First-principles data

Task: estimate the binary-encounter-Bethe (BEB) theory on G0W0 levels//ωB97X-D3(BJ) result for gaseous MnCp(NH2) (name: amido(cyclopentadienyl)manganese) (remark: not checked against measurements).
Answer: total electron-impact ionization cross section at 8 eV 0.0353 Å², total electron-impact ionization cross section at 10 eV 0.682 Å², total electron-impact ionization cross section at 12 eV 1.69 Å², total electron-impact ionization cross section at 15 eV 3.74 Å², total electron-impact ionization cross section at 20 eV 7.61 Å² and total electron-impact ionization cross section at 30 eV 13.2 Å²

Task: estimate the LAK on r2SCAN geometries result for an In atom (with a share of the trapped electrons; neighbours O at 2.22, 2.23 and 2.26 Å; H at 1.82 Å; nearest metal In at 2.84 Å; 1.82 Å from the defect) at an O vacancy with one H 2.5 Å away (charge -1; as H on metal; the missing O was bonded to 4 In; the metals nearest to the vacant site are In at 1.9 Å, In at 2.0 Å, In at 2.5 Å, In at 2.7 Å and Ga at 3.6 Å) in reduced-density amorphous InGaZnO$_{4}$ (ρ = 5.53 g cm⁻³) (remark: such values missed their lab check, which had only other elements; a learned potential made the glass; metals trap two of the electrons, and in HSE06 such forms are almost never as stable as charge +1; includes a lasting rearrangement of the glass).
Answer: quadrupole coupling C_Q of ¹¹⁵In -337 MHz and field-gradient asymmetry η 0.31

Task: estimate the PBEsol on r2SCAN geometries result for one impact of a neutral 5 eV Cl atom on free monolayer of h-BN (incident along the normal, on a line that passes 0.71 Å from B at the top and 0.73 Å from N at the top, slab at 0 K, at the moment of the greatest force on the projectile) (remark: not checked against measurements; one trajectory, not a mean).
Answer: potential energy (relative to the slab at rest and the projectile far away) 2.14 eV

Q: What does r2SCAN give for an O-decorated As vacancy near the Al$_{2}$O$_{3}$ interface on the As-terminated In$_{0.5}$Ga$_{0.5}$As(001) surface (1.1 Å below the upper Al$_{2}$O$_{3}$/As-terminated In$_{0.5}$Ga$_{0.5}$As(001) interface (interface 1), in the In$_{0.5}$Ga$_{0.5}$As) (remark: one site in one model; includes a wider rearrangement of the stack; not checked against measurements)?
A: The binding energy (positive if bound) relative to a free O atom (charge -1 before and after) is 7.48 eV.

Task: estimate the rev-vdW-DF2 result for a bilayer of H-MoSTe (S-Mo-Te from the bottom) in AbA CaC stacking (stacking sequence read from the bottom up, capital letters denote anions) (remark: not checked against measurements; rough, as the gap is nearly or fully closed).
Answer: electrostatic potential step (vacuum above minus below) 2558.3 mV, interlayer shear mode of rigid layers 15.1 cm-1 and interlayer breathing mode of rigid layers 29.8 cm-1

Task: estimate the r2SCAN molecular dynamics result for one impact of a neutral 15 eV Ar atom on bare MgO(100) slab (incident along the normal, aimed at a point 0.1 Å from the highest Mg atom, on a line that passes 0.10 Å from Mg at the top and 0.09 Å from O 2.1 Å below the top, slab at 0 K) (remark: not checked against measurements; one trajectory, not a mean).
Answer: exit angle of the reflected Ar (from the normal) 6 degrees and scattering angle of the reflected Ar (from its incident direction) 174 degrees

Task: estimate the PBEsol on r2SCAN geometries result for Fe migration by the interstitial mechanism in Mo2C (Pbcn) (axes a < c < b).
Answer: magnetic moment of Fe (in the lowest state) 0 μB

Task: estimate the ωB97M-V//ωB97X-D3(BJ) result for the gas-phase dissociative electron attachment e⁻ + Hf(NHMe)(NMe2)3 → Hf(NMe2)3⁻ + NHMe (remark: not checked against measurements).
Answer: thermochemical threshold energy at 0 K 4.25 eV

Q: What does DD-PBE0 on HSE06 geometries give for a B–Sc defect pair (B$_{Ga}$–Sc$_{Ga}$) in gallium nitride GaN (charge +1, spin 1/2, about Cs symmetry, nucleus: Sc with 4 N at 2.05 to 2.16 Å, part of the defect, 3.17 Å from the atom with the most spin) (remark: not checked against measurements)?
A: The quadrupole coupling eQVzz/h of ⁴⁵Sc is -11.3 MHz.

Task: estimate the ωB97M(2) with measured sublimation enthalpies result for the reaction Ir(EtCp)(chd)(g) + 39/4 O2(g) → Ir(s) + C6H6(g) + 7 CO2(g) + 11/2 H2O(g) (chd: 1,3-cyclohexadiene) (remark: the same calculation in ωB97M-V missed its lab check).
Answer: reaction enthalpy at 298 K -41.90 eV

Task: estimate the PBEsol result for Re (#194) (under [10-10] uniaxial tensile stress) (remark: not checked against measurements; in r2SCAN the structure is unstable, or nearly so, even before it's strained; earlier instabilities weren't tested).
Answer: engineering tensile strain at the peak stress 22.5 %

Task: estimate the HSE06 result for Co on Al's site in wurtzite AlN (P63mc) (charge 0, spin 2, about Cs symmetry, nucleus: Al with 4 N at 1.88 to 1.90 Å, 3.13 Å from the atom with the most spin, mean of 2 alike).
Answer: quadrupole coupling eQVzz/h of ²⁷Al 1.57 MHz, field-gradient asymmetry η 0.67, net spin on the atom (in its Voronoi cell) 0.007 electrons, net p spin on the atom (in its PAW sphere) 0.001 electrons and net d spin on the atom (in its PAW sphere) 0.003 electrons